Simulation summary

Q: What does PBE give for rhombohedral MgCuO2 [#166] (remark: doubtful: it includes the strain energy of another functional's geometry)?
A: The formation energy per atom is -1.52 eV atom⁻¹.

Q: What does PBEsol give for trigonal Ag2BiGaO4 [#164]?
A: The effective mass of electrons is 0.38 m0.

Q: What does PBE give for Sn2Si5C2Ge5 [R3m] (-2% uniaxial strain along [0001])?
A: The lattice parameter a is 3.861 Å, the c-axis lattice parameter is 65.54 Å, the theoretical density is 4.503 g/cm^3, the mean nearest-neighbor separation is 2.268 Å, the distance from silicon to the closest atom in its first coordination shell is 1.896 Å and the longest Si–neighbour distance in the first coordination sphere is 2.390 Å.

Task: estimate the LDA result for orthorhombic YAl3N4 [#65] (biaxial ε_∥ = +1.5%, (001) plane).
Answer: calculated min. direct gap 1.649 eV